| crystal | symmetry | system | functional | result |
|---|---|---|---|---|
| Nb3In | Pm-3n | +0.5% biaxial strain in the (110) plane | r2SCAN | density of states within about 0.2 eV of the Fermi level 1.457 states/eV per atom; energy relative to the unstrained cell 0.015 meV/atom; mean in-plane stress, positive in tension -0.016 GPa |
| TiIrSi2 | Pmc21 | - | r2SCAN | density of states within about 0.2 eV of the Fermi level 0.559 states/eV per atom |